First-principles data

[DFT-r2SCAN] LaMg11Pd intermetallic (No. 12) (remark: metallic, and in good metals electrons carry most of the heat): B/G ratio = 1.70, longitudinal acoustic velocity = 5.31 km/s, transverse sound velocity = 3.05 km/s, average acoustic velocity = 3.39 km/s, Debye temp. = 356 K, minimum lattice thermal conductivity κ_min = 0.79 W/mK
[DFT-r2SCAN] sodium aluminum oxide Na7Al3O8 (No. 2): number of 3p electrons per aluminum atom in filled states = 0.8, occupied Al 3p band center relative to the valence band maximum = -2.75 eV, number of 2p electrons per oxygen atom in filled states = 5.3, occupied O 2p band center relative to the valence band maximum = -1.59 eV
[r2SCAN shifted to the HSE06 gap] CdGaIO6 (No. 163): direct absorption onset at α = 1 μm⁻¹ = 4.02 eV, computed absorption onset relative to the band gap = 0.59 eV, direct absorption onset at α = 10 μm⁻¹ = 4.92 eV, linear absorption coefficient (direct transitions, 589 nm) = 0.00 per μm, theoretical maximum power conversion efficiency of a 0.5 μm thick solar cell from direct absorption = 0.1 %
[DFT-r2SCAN] Ca3CoIn3Sn2 intermetallic (No. 189): Co quadrupolar coupling constant C_Q (absolute value) = 59.8 MHz, highest nuclear quadrupole resonance frequency of cobalt = 12.8 MHz, V_zz(In) = -8.48 ×10²¹ V/m², In-site field-gradient asymmetry parameter = 0.30, In quadrupolar coupling constant C_Q (absolute value) = 158 MHz, highest nuclear quadrupole resonance frequency of indium = 26.2 MHz